First-principles data

## Cu2O(100) with 5.6 bridging OH per nm² (a model of copper's native oxide) versus methylated amorphous SiO2 (a model of SiOCH), with 2.8 Si-CH3 and 1.4 OH per nm², initial uptake of bis(ethylcyclopentadienyl)ruthenium after the inhibitor acetic acid (100 Pa; a layer with a one-molecule gap in each cell wherever it stays, which leaves SiOCH with none), precursor at 10 Pa
transition-state theory on rev-vdW-DF2//r2SCAN+rVV10 (no better than guessing on published processes) results
remark: this method missed its lab check on sticking probabilities; first steps on ideal surfaces, not a film's selectivity; one patch of a glass that a learned potential made; the limits are for a further step that takes 1 s or no time; the slab may have a lower form; this approach missed its lab check on selectivity; uptake on SiOCH may be too high; uptake on oxidised Cu may be too low
lower limit of log10 of the uptake rate on oxidised Cu over that on SiOCH (150 °C): -2.9
upper limit of log10 of the uptake rate on oxidised Cu over that on SiOCH (150 °C): 0.1